Computed values

BEEF-vdW run on PaAl4 (Imma) finished: enthalpy of formation = -0.24 eV/atom
r2SCAN+U run on CuCr2O7 (C2/c), neutral O vacancy finished: M_tot(with vacancy) − M_tot(pristine) = 2 Bohr magnetons
r2SCAN+rVV10 run on ZnSb2F12 (R-3) finished: calculated band gap E_g = 5.02 eV
DFT (r2SCAN) run on tetragonal calcium manganese aluminum hydride CaMn4Al8H (I4/mmm, #139) finished: enthalpy of formation = -0.25 eV/atom
r2SCAN+rVV10 run on rhombohedral sodium indium iodide NaInI2 (R-3m, #166) finished: volume per atom = 37.0 Å^3/atom
DFT (r2SCAN) run on HgPt7O16 (C2/m) finished: calculated band gap E_g = 0.00 eV
DFT (r2SCAN) run on hexagonal rubidium copper selenide RbCuSe (P63/mmc, #194), neutral vacancy on the selenium sublattice (V_Se) finished: M_tot(with vacancy) − M_tot(pristine) = 0.00 Bohr magnetons
DFT (r2SCAN) run on orthorhombic BOF (Pmn21, #31) finished: r2SCAN high-frequency relative permittivity = 2.30